crystal; system; functional; remark; ΔG of the reactant complex vs. separated reactants (25 °C) [kJ mol⁻¹]; Gibbs free energy of the first transition state (Si-O bond formation) relative to the separated reactants at 25 °C [kJ mol⁻¹]; Gibbs energy change from the separated reactants to the first intermediate (adduct) at 25 °C [kJ mol⁻¹]; ΔG of TS2 vs. separated reactants (H transfer, 25 °C) [kJ mol⁻¹]; G_rel of intermediate 2 (adduct, 25 °C, reference: reactants at infinite separation) [kJ mol⁻¹]; ΔG(TS3, Si–F cleavage + H transfer) vs. separated reactants at 25 °C [kJ mol⁻¹]
hydrolytic Si–F scission in Si(OH)F2-F by H3O⁺ under acidic aqueous conditions; 3 additional explicit water molecules, 1 M etchant, associative mechanism; DLPNO-CCSD(T)/CBS//B3LYP-D4 plus ωB97M-V/SMD solvation; "this method missed its lab check; probably too high, as the hydronium must stay beside the bond"; 32.5; 56.7; 52.1; 72.7; 55.7; 90.6